Calculated properties

Q: What does RPBE + transition-state theory with r²SCAN vibrations give for the Al-Li compound Al3Li (space group Pm-3m, cubic) (stoichiometric composition) (remark: the same calculation in r2SCAN missed its lab check on diffusion in compounds; a lower path may exist)?
A: The Arrhenius activation energy at 300 °C of the net-transport (not tracer) diffusivity of Li is 1.74 eV, the log10 of the net-transport (not tracer) diffusivity of Li in cm²/s at 100 °C is -23.2, the log10 of the net-transport (not tracer) diffusivity of Li in cm²/s at 300 °C is -15.1 and the log10 of the net-transport (not tracer) diffusivity of Li in cm²/s at 400 °C is -12.8.